First-principles data

We ran HSE06-D3(BJ) on the band of the Si-O stretch of O bonded to Hf and Si (mixed with the Hf-O stretch of O bonded to Hf and Si; one mode per cell) at the reacting site before the step O-HfCl3* + H2Se → O-HfCl2(SeH)* + HCl (earlier: HfCl4 binds at O-H and loses Cl as HCl) on low-cristobalite SiO2(101) (single-silanol coverage: 4.9 nm⁻²) (1.6 nm² per periodic cell) and found that its bond length averaged over the stretching bonds is 1.617 Å. When the band of the antisymmetric Si-O stretch of O bonded to C and Si (one mode per cell) at the reacting site after the step N-H* + SiPh(OMe)3 → N-SiPh(OMe)2* + MeOH on β-Si3N4(0001) surface terminated with 6.0 NH2 and 6.0 NH per nm² (1.5 nm² per periodic cell) is calculated with rev-vdW-DF2 (remark: the product may have lower forms), the bond length averaged over the stretching bonds is 1.663 Å.